crystal; symmetry; system; method; remark; result
hexagonal V₂W₃C₂N₃; P6̄m2; -; WC; -; DOS near EF (about ±0.2 eV) 0.270 states/eV per atom
monoclinic Ca₂Os₂Ge₂C; C2/m; shear strain of +3.6% between the [010] and [001] directions; hybrid DFT (HSE06); -; "DOS near EF (about ±0.2 eV) 0.257 states/eV per atom; strain energy 4.114 meV atom⁻¹; shear stress τ 2.026 GPa"
MgCu5; P6/mmm; -; r2SCAN+rVV10; -; DOS near EF (about ±0.2 eV) 0.316 states/eV per atom
tetragonal YZr₂N₃ (yttrium zirconium nitride); I4/mmm; -; hybrid DFT (HSE06); -; DOS near EF (about ±0.2 eV) 0.201 states/eV per atom
CaIrN; P42/mmc; -; SCAN+rVV10; -; DOS near EF (about ±0.2 eV) 0.381 states/eV per atom
MgAl2Si2; P-3m1; -; DFT (r2SCAN); -; "DOS near EF (about ±0.2 eV) 0.111 states/eV per atom; Drude plasma energy ħω_p averaged over directions 1.845 eV; basal-plane Drude plasma energy ħω_p 1.790 eV; intraband plasma energy for polarisation parallel to the c axis 1.949 eV; (ρλ)_avg over directions 64.45 10⁻¹⁶ Ω m²; basal-plane ρλ 67.24 10⁻¹⁶ Ω m²"
tetragonal HfZr₂Cu intermetallic; P4/mmm; -; DFT (r2SCAN); -; "DOS near EF (about ±0.2 eV) 0.758 states/eV per atom; average Fermi velocity 2.859 10⁵ m/s"
ZnPbAs2; I-42d; -; hybrid DFT (HSE06); -; DOS near EF (about ±0.2 eV) 0.010 states/eV per atom
tetragonal Rh₂Cu intermetallic; I4/mmm; -; HISS; -; "DOS near EF (about ±0.2 eV) 0.775 states/eV per atom; average Fermi velocity 4.736 10⁵ m/s"
hexagonal molybdenum phosphide; P6̄m2; (0001)-plane biaxial strain: +1%; DFT (r2SCAN); -; "DOS near EF (about ±0.2 eV) 0.403 states/eV per atom; average Fermi velocity 6.027 10⁵ m/s; Drude plasma energy ħω_p averaged over directions 5.378 eV; basal-plane Drude plasma energy ħω_p 5.111 eV; intraband plasma energy for polarisation parallel to the c axis 5.877 eV; (ρλ)_avg over directions 11.51 10⁻¹⁶ Ω m²"
LaScPt2Zn; I-4m2; -1.5% biaxial strain in the (001) plane; DFT (r2SCAN); -; "DOS near EF (about ±0.2 eV) 0.652 states/eV per atom; strain energy 3.815 meV atom⁻¹; mean biaxial stress (tension positive) -2.004 GPa"
orthorhombic Ti₅Pd intermetallic; Cmmm; -; LDA (VWN); -; DOS near EF (about ±0.2 eV) 1.397 states/eV per atom
tetragonal VRhZn intermetallic; P4/nmm; -; DFT (r2SCAN); doubtful: the average over energy may be far from the value at the Fermi level itself, and can even change the other way; DOS near EF (about ±0.2 eV) 0.644 states/eV per atom
rhombohedral LaCu₂Si (lanthanum copper silicide); R3̄m; -; PBEsol+SOC; -; DOS near EF (about ±0.2 eV) 0.596 states/eV per atom
orthorhombic Nb₃MoCN₂; Imm2; -; MS-B86bl; -; DOS near EF (about ±0.2 eV) 0.371 states/eV per atom
CaTi2Ir2; I4/mmm; -; r2SCAN-L; -; DOS near EF (about ±0.2 eV) 0.830 states/eV per atom
monoclinic ZrTiSe₄ (zirconium titanium selenide); P2/m; -3% uniaxial deformation along [010], cell otherwise fixed; mBEEF; -; DOS near EF (about ±0.2 eV) 0.101 states/eV per atom
tetragonal ScRhPtIn intermetallic; I4̄m2; -; vdW-DF3-opt2; -; "DOS near EF (about ±0.2 eV) 0.306 states/eV per atom; average Fermi velocity 6.666 10⁵ m/s"
tetragonal TiZn₂Ga intermetallic; P4/mmm; using the VZn₂Ga cell parameters; DFT (LDA); -; "DOS near EF (about ±0.2 eV) 0.336 states/eV per atom; average Fermi velocity 5.503 10⁵ m/s"
tetragonal FeGa₂Te₄ (iron gallium telluride); P4̄2m; -2.4% [001] uniaxial strain; TM; not the ground state; "DOS near EF (about ±0.2 eV) 0.123 states/eV per atom; DOS spin polarization near EF 8.70 %; maximum spin magnetic moment on a single atom 3.195 Bohr magnetons"
orthorhombic HfCoCuAl intermetallic; Pmm2; using the TiCoCuAl cell parameters; hybrid DFT (HSE06); -; "DOS near EF (about ±0.2 eV) 0.441 states/eV per atom; average Fermi velocity 5.321 10⁵ m/s"
cubic CuCoP (copper cobalt phosphide); F4̄3m; -; rev-vdW-DF2; -; "DOS near EF (about ±0.2 eV) 0.820 states/eV per atom; average Fermi velocity 4.436 10⁵ m/s"
orthorhombic SrSn intermetallic; Cmcm; -; DFT (PBEsol); -; "DOS near EF (about ±0.2 eV) 0.495 states/eV per atom; average Fermi velocity 4.094 10⁵ m/s; Drude plasma energy ħω_p averaged over directions 2.761 eV; (ρλ)_avg over directions 33.01 10⁻¹⁶ Ω m²"
Mn4Fe3Ni; P4/mmm; -; DFT (r2SCAN); doubtful: the cells may be in different spin or electronic states, so their differences needn't come from the stated change; "DOS near EF (about ±0.2 eV) 0.589 states/eV per atom; DOS spin polarization near EF 27.53 %"
tetragonal SrZn₂GaSi (strontium zinc gallium silicide); I4mm; +2.4% [100] uniaxial strain; MS0; -; "DOS near EF (about ±0.2 eV) 0.247 states/eV per atom; strain energy 2.467 meV atom⁻¹; uniaxial stress (tension positive) 2.204 GPa"
NiAuSn; I4/mmm; +0.75% uniaxial strain along [100]; DFT (LDA); -; "DOS near EF (about ±0.2 eV) 0.657 states/eV per atom; strain energy 0.313 meV atom⁻¹; uniaxial stress (tension positive) 0.760 GPa"
tetragonal VRu₂Zn intermetallic; P4/mmm; pressure: 16 GPa; hybrid DFT (HSE06); -; "DOS near EF (about ±0.2 eV) 0.423 states/eV per atom; average Fermi velocity 4.995 10⁵ m/s"
tetragonal MoPtNi₂ intermetallic; I4/mmm; -; WC; -; "DOS near EF (about ±0.2 eV) 0.816 states/eV per atom; average Fermi velocity 3.413 10⁵ m/s"
orthorhombic Ag₂In intermetallic; Cmcm; -; v2-sregTM; -; DOS near EF (about ±0.2 eV) 0.277 states/eV per atom
hexagonal zirconium monocarbide; P6/mmm; -; hybrid DFT (HSE06); -; DOS near EF (about ±0.2 eV) 0.337 states/eV per atom
tetragonal Ti₂Ni intermetallic; I4/mmm; (001)-plane biaxial strain: -1.2%; r2SCAN+rVV10; -; "DOS near EF (about ±0.2 eV) 0.721 states/eV per atom; average Fermi velocity 3.648 10⁵ m/s; strain energy 2.448 meV atom⁻¹; mean biaxial stress (tension positive) -2.134 GPa"
rhombohedral BaIr intermetallic; R3̄m; -; AM05; -; "DOS near EF (about ±0.2 eV) 1.365 states/eV per atom; average Fermi velocity 2.568 10⁵ m/s; maximum spin magnetic moment on a single atom 0.000 Bohr magnetons"